Crystal; System; Functional; Remark; Result
In at the Σ13 (510)[001] symmetric tilt grain boundary in fcc Cu; one solute atom per 0.98 nm²; r2SCAN; this method missed its lab check; impurity segregation energy from substitutional solution in bulk copper, energetically most favourable site (negative if bound) -1.20 eV
gallium at the coincidence-lattice interface of copper (111) with the nitrogen-terminated (111) face of TiN; substitutional at the most loosely packed Cu site, 0.66 nm² per solute, 4:3 supercell matching, rotation 30°, in-plane strain in TiN of -2.4% and -2.4%; r2SCAN; "not checked against measurements; an idealized interface, with no sites tried inside the TiN"; E_seg vs. substitutional solute in bulk Cu (E_seg < 0: segregation favored) 0.04 eV
Mg-segregated Cu(111)/wz-AlN(000-1) coincidence interface, N-terminated; interfacial solute density of one atom per 0.72 nm², 13:9 surface cells in coincidence at 13.9°, AlN side strained by -2.2% and -2.2%; r2SCAN; "not checked against measurements; an idealized interface, with no sites tried inside the AlN; the cell's two interfaces act on each other across the thin layer"; impurity segregation energy from substitutional solution in bulk copper, energetically most favourable site (negative if bound) -1.91 eV
Rh at the coincidence-site interface formed by joining Cu(111) to Ru(0001); area per solute 0.72 nm², surface cell ratio 13:12, relative rotation 16.1°, residual Ru strain -2.7% / -2.7%; r2SCAN; "not checked against measurements; an idealized interface, with no sites tried inside the Ru"; impurity segregation energy from substitutional solution in bulk copper, energetically most favourable site (negative if bound) -0.05 eV